Simulation summary

HSE predicts that a substitutional Rh impurity at the Mg site in cubic MgZn7Se8 (space group F-43m) (ordered alloy) has an upper limit of the stable charge-state range of 1 e and a minimum stable charge q_min of -1 e.
r2SCAN+rVV10 predicts that a surface Mo atom (bonded to 10 Mo, and to Cl and Si of the adsorbate; 0.1 Å above the adsorbate-free surface's top heavy atom; one of 3 alike) beside reacted SiMeCl3 (split into CH3Si (on Mo) and 3 × Cl (on Mo)) on clean (110) surface of molybdenum (areal coverage of 0.89 per square nanometer) (remark: other products may be lower) has a shortest Mo–Mo bond of 2.65 Å, a d_max(Mo–Mo) of 3.20 Å, a r(Mo_surf–Cl_ads) of 2.54 Å and a r(Mo_surf–Si_ads) of 2.75 Å.